DFT-r2SCAN gives the (110) surface of LiGaSi2O6 [P21/c] (on: cation) an energy of adsorption of NH3 at a metal or metalloid ion site of -1.32 eV.
DFT-r2SCAN predicts that the (100) surface plane of ZrTi3O8 [No. 29] (remark: with the NH3 split) has an energy of adsorption of NH3 at a metal or metalloid ion site of -1.60 eV.
DFT-r2SCAN gives the (010) surface plane of Ti8Nb3SbO26 [No. 1] an energy of adsorption of NH3 at a metal or metalloid ion site of -1.96 eV.
r2SCAN+U predicts that the (001) surface plane of zinc metatitanate [No. 74] (on: cation) has an energy of adsorption of NH3 at a metal or metalloid ion site of -1.35 eV.
DFT-r2SCAN predicts that the (10-14) surface plane of nordenskiöldine (CaSn(BO3)2) (on: cation) has an energy of adsorption of NH3 at a metal or metalloid ion site of -1.52 eV.
DFT-r2SCAN gives the (123) surface plane of Ce7Y2Pt2Pa2O24 [No. 71] an energy of adsorption of NH3 at a metal or metalloid ion site of -2.37 eV.
DFT-r2SCAN predicts that the (100) surface plane of gallium monoxide [No. 58] (on: cation) has an energy of adsorption of NH3 at a metal or metalloid ion site of -1.18 eV.
DFT-r2SCAN gives the (010) surface plane of mercuric chromate [No. 31] an energy of adsorption of NH3 at a metal or metalloid ion site of -0.57 eV.
DFT-r2SCAN gives the (10-11) surface plane of Ba3Pt2TiO9 [No. 194] (on: cation) (remark: with the NH3 split) an energy of adsorption of NH3 at a metal or metalloid ion site of -2.12 eV.
DFT-r2SCAN predicts that the (10-1) surface plane of two-layer pseudowollastonite (calcium metasilicate) [No. 15] has an energy of adsorption of NH3 at a metal or metalloid ion site of -0.98 eV.
DFT-r2SCAN predicts that the (10-12) surface plane of YCrTeO6 [No. 163] (on: cation) has an energy of adsorption of NH3 at a metal or metalloid ion site of -1.46 eV.
r2SCAN+U predicts that the (13-1) surface plane of MoTeO6 [No. 15] has an energy of adsorption of NH3 at a metal or metalloid ion site of -1.64 eV.
r2SCAN+U predicts that the (11-20) surface plane of MnPdTeO6 [No. 149] (on: cation) has an energy of adsorption of NH3 at a metal or metalloid ion site of -1.66 eV.
r2SCAN+U predicts that the (210) surface plane of ZnW2O6 [No. 31] has an energy of adsorption of NH3 at a metal or metalloid ion site of -1.72 eV.
r2SCAN+U gives the (001) surface of Ag2Ni3O6 [C2/m] (on: cation) an energy of adsorption of NH3 at a metal or metalloid ion site of -1.12 eV.
DFT-r2SCAN predicts that the (110) surface plane of rutile titanium dioxide (on: cation) has an energy of adsorption of NH3 at a metal or metalloid ion site of -1.31 eV.